First-principles data

| Crystal | Symmetry | Case | Functional | Result |
|---|---|---|---|---|
| monoclinic Ta2N2PCl | Pc | -1% biaxial strain in the (010) plane | DFT (PBE) | density of states within about 0.4 eV of the Fermi level 0.274 states/eV per atom; energy relative to the unstrained cell 2.690 meV/atom; mean in-plane stress, positive in tension -2.879 GPa |
| PdNiGe2 | Pmn21 | +1.2% biaxial strain in the (001) plane | DFT (PBE) | volume 15 Å³ per atom |